DFT-r2SCAN run on N on O's site in amorphous In-Ga-Zn oxide (In:Ga:Zn = 1:1:2), at an O site originally bonded to Ga at 1.86 Å, Ga at 1.88 Å, Zn at 1.99 Å (remark: a learned potential made the glass; not checked against measurements, and a related check on crystals missed; a single hole may be bound too weakly; one site in one model) finished: (0/1−) defect level below the bottom of the conduction band = 0.52 eV, (0/1−) defect level above the top of the valence band = 0.81 eV
a mean-field microkinetic model on optB88-vdW//rev-vdW-DF2 (worse than guessing on published processes) run on thermal ALD of molybdenum films on Mo(110) from Mo(PF₃)₆, with H₂O₂ as the second reactant, doses: 10 Pa for 2 s then 100 Pa for 10 s, with 5 s purges (remark: this model missed its lab check; saturation is unsure, as dense layers rebuild the surface; no growth of Mo, with solid MoO2 favoured; that may be false, as this functional puts deposition too far uphill) finished: net growth per cycle (GPC) of Mo at 100 °C = 0.00 atoms/nm², net growth per cycle (GPC) of Mo at 200 °C = 0.00 atoms/nm², net growth per cycle (GPC) of Mo at 300 °C = 0.00 atoms/nm², net growth per cycle (GPC) of Mo at 400 °C = 0.00 atoms/nm²
DFT-r2SCAN run on hcp Ru(10-10) with a flat, clean surface, terminated with the top layer 0.78 Å above the second layer, surface cell area 92 Å² (remark: not checked against measurements) finished: fraction of reflected electrons with conserved in-plane wavevector = 1, fraction of electrons reflected into a different band = 0.47
CCSD(T)//ωB97X-D3(BJ) run on gas-phase electron–AgCl(CO) collision process yielding the Ag(CO)⁺ fragment ion, a neutral Cl atom and 2 free electrons (remark: not checked against measurements) finished: 0 K thermochemical threshold energy = 10.72 eV